DFT (r2SCAN) predicts that YVO4 (space group I41/amd) has a r2SCAN BTE coherent share of κ<sub>lat</sub> at 600 K of 13 %, a r2SCAN Boltzmann-transport lattice thermal conductivity anisotropy (highest/lowest direction) at 600 K of 1.42, a lowest directional κ<sub>L</sub> at 600 K (r2SCAN, phonon BTE) of 4.04 W m-1 K-1, an average phonon linewidth-to-frequency ratio at 600 K from the Boltzmann transport equation with r2SCAN of 4.1 %, a κ<sub>L</sub> along the highest-κ direction at 600 K (r2SCAN, BTE) of 5.73 W m-1 K-1 and a thermal-conductivity-weighted median phonon mean free path at 600 K from r2SCAN BTE calculations of 10.1 nm.
DFT (r2SCAN) predicts that ilmenite MgTiO<sub>3</sub> has a r2SCAN BTE coherent share of κ<sub>lat</sub> at 600 K of 16 %, a r2SCAN Boltzmann-transport lattice thermal conductivity anisotropy (highest/lowest direction) at 600 K of 1.11, a lowest directional κ<sub>L</sub> at 600 K (r2SCAN, phonon BTE) of 5.49 W m-1 K-1, an average phonon linewidth-to-frequency ratio at 600 K from the Boltzmann transport equation with r2SCAN of 4.2 %, a κ<sub>L</sub> along the highest-κ direction at 600 K (r2SCAN, BTE) of 6.08 W m-1 K-1 and a thermal-conductivity-weighted median phonon mean free path at 600 K from r2SCAN BTE calculations of 16.8 nm.